DFT (PBEsol) run on Pb₄PBiO (space group I4mm), using the Ba₄PBiO cell parameters finished: lowest optical phonon at the zone centre (negative if imaginary) = -103.1 cm⁻¹
DFT-LDA run on Na2SrAsF (space group P4/mmm) finished: volume = 20.0 Å³/atom
HISS run on TaNiSi (space group F-43m), +2% biaxial strain parallel to (001), zero out-of-plane strain finished: computed band gap = 0.00 eV
RPA@r²SCAN run on ZrSi₄C₅ (space group P3m1) finished: formation energy = -0.16 eV/atom